Computed values

As substituting for Si at the Σ7 (321)[-111] symmetric tilt grain boundary in diamond-cubic Si, substituting on the most compressed Si site, charge 0, one solute atom per 1.66 nm² by r2SCAN (remark: not checked against measurements; a carrier is delocalized, so it depends on the cell's size) -> segregation energy from a substitutional site in bulk Si (negative if bound) -0.11 eV